formula & space group & theory & result \\
\hline
O6TaTeTl & P312 & DFT (r2SCAN) & V_zz at the Tl nucleus -6.93 ×10²¹ V/m²; EFG asymmetry parameter η at the Tl site 0.00; V_zz at the Ta nucleus 12.5 ×10²¹ V/m²; EFG asymmetry parameter η at the Ta site 0.00; Ta quadrupolar coupling magnitude 958 MHz; frequency of the uppermost Ta NQR line 205 MHz \\
Cl8Na6Tl & Fm-3m & r2SCAN+rVV10 & V_zz at the Na nucleus 0.107 ×10²¹ V/m²; EFG asymmetry parameter η at the Na site 0.56; Na quadrupolar coupling magnitude 0.268 MHz; frequency of the uppermost Na NQR line 0.141 MHz; V_zz at the Tl nucleus 0.117 ×10²¹ V/m²; EFG asymmetry parameter η at the Tl site 0.00 \\
AsBr6Cs2Tl & Fm-3m & r2SCAN+rVV10 & V_zz at the Cs nucleus 0.00 ×10²¹ V/m²; V_zz at the Tl nucleus 0.00 ×10²¹ V/m²; V_zz at the As nucleus 0.00 ×10²¹ V/m²; V_zz at the Br nucleus 32.1 ×10²¹ V/m²; EFG asymmetry parameter η at the Br site 0.00; Br quadrupolar coupling magnitude 239 MHz \\
Ag2Na2NpTe4 & C2/m & r2SCAN+rVV10 & V_zz at the Na nucleus 0.46 ×10²¹ V/m²; EFG asymmetry parameter η at the Na site 0.22; Na quadrupolar coupling magnitude 1.16 MHz; frequency of the uppermost Na NQR line 0.587 MHz; V_zz at the Ag nucleus 1.27 ×10²¹ V/m²; EFG asymmetry parameter η at the Ag site 0.80 \\
Mg3NiRh2Sn3 & P-62m & DFT (r2SCAN) & V_zz at the Mg nucleus -1.05 ×10²¹ V/m²; EFG asymmetry parameter η at the Mg site 0.60; Mg quadrupolar coupling magnitude 5.05 MHz; frequency of the uppermost Mg NQR line 1.43 MHz; V_zz at the Ni nucleus 4.74 ×10²¹ V/m²; EFG asymmetry parameter η at the Ni site 0.00 \\
Ca5In2As6 & Pbam & r2SCAN+rVV10 & V_zz at the In nucleus 9.21 ×10²¹ V/m²; EFG asymmetry parameter η at the In site 0.24; In quadrupolar coupling magnitude 172 MHz; frequency of the uppermost In NQR line 28.5 MHz \\
AcCuO3 & Pm-3m & DFT (r2SCAN) & V_zz at the Cu nucleus 0.00 ×10²¹ V/m²; V_zz at the Ac nucleus 0.00 ×10²¹ V/m²; V_zz at the O nucleus 13.3 ×10²¹ V/m²; EFG asymmetry parameter η at the O site 0.00; O quadrupolar coupling magnitude 8.24 MHz; frequency of the uppermost O NQR line 2.47 MHz \\
B6CrTa2 & P6/mmm & DFT (r2SCAN) & V_zz at the Ta nucleus 9.39 ×10²¹ V/m²; EFG asymmetry parameter η at the Ta site 0.00; Ta quadrupolar coupling magnitude 720 MHz; frequency of the uppermost Ta NQR line 154 MHz; V_zz at the Cr nucleus 3.05 ×10²¹ V/m²; EFG asymmetry parameter η at the Cr site 0.00 \\
Ni6P2Sr & Cmmm & DFT (r2SCAN) & V_zz at the Sr nucleus -4.36 ×10²¹ V/m²; EFG asymmetry parameter η at the Sr site 0.64; Sr quadrupolar coupling magnitude 32.1 MHz; frequency of the uppermost Sr NQR line 5.18 MHz; V_zz at the P nucleus 1.69 ×10²¹ V/m²; EFG asymmetry parameter η at the P site 0.09 \\
BaSi2Zn2 & I4/mmm & DFT (r2SCAN) & V_zz at the Ba nucleus 5.83 ×10²¹ V/m²; EFG asymmetry parameter η at the Ba site 0.00; Ba quadrupolar coupling magnitude 33.3 MHz; frequency of the uppermost Ba NQR line 16.6 MHz; V_zz at the Zn nucleus -1.97 ×10²¹ V/m²; EFG asymmetry parameter η at the Zn site 0.00 \\
CGeTi2 MAX phase & P6_3/mmc & DFT (r2SCAN) & V_zz at the Ti nucleus 1.17 ×10²¹ V/m²; EFG asymmetry parameter η at the Ti site 0.00; Ti quadrupolar coupling magnitude 6.97 MHz; frequency of the uppermost Ti NQR line 1.49 MHz; V_zz at the Ge nucleus -21.5 ×10²¹ V/m²; EFG asymmetry parameter η at the Ge site 0.00 \\
InRh4TiZn2 & P4/mmm & DFT (r2SCAN) & V_zz at the In nucleus 0.13 ×10²¹ V/m²; EFG asymmetry parameter η at the In site 0.00; In quadrupolar coupling magnitude 2.50 MHz; frequency of the uppermost In NQR line 0.417 MHz \\
CrNi5Pd2 & I4/mmm & DFT (r2SCAN) & V_zz at the Cr nucleus 2.03 ×10²¹ V/m²; EFG asymmetry parameter η at the Cr site 0.00; Cr quadrupolar coupling magnitude 7.37 MHz; frequency of the uppermost Cr NQR line 3.68 MHz; V_zz at the Pd nucleus 0.56 ×10²¹ V/m²; EFG asymmetry parameter η at the Pd site 0.00 \\
RbSe3Tl & Cmc2_1 & r2SCAN+rVV10 & V_zz at the Rb nucleus 1.52 ×10²¹ V/m²; EFG asymmetry parameter η at the Rb site 0.41; Rb quadrupolar coupling magnitude 4.92 MHz; frequency of the uppermost Rb NQR line 2.53 MHz; V_zz at the Tl nucleus -7.65 ×10²¹ V/m²; EFG asymmetry parameter η at the Tl site 0.88 \\
C8H12CuN6O6S2 & P2_1/c & r2SCAN+rVV10 & V_zz at the Cu nucleus 5.91 ×10²¹ V/m²; EFG asymmetry parameter η at the Cu site 0.84; Cu quadrupolar coupling magnitude 31.4 MHz; frequency of the uppermost Cu NQR line 17.5 MHz; V_zz at the S nucleus 15.1 ×10²¹ V/m²; EFG asymmetry parameter η at the S site 0.45 \\
Mg3Pd12W & P4/mmm & DFT (r2SCAN) & V_zz at the W nucleus -1.10 ×10²¹ V/m²; EFG asymmetry parameter η at the W site 0.00 \\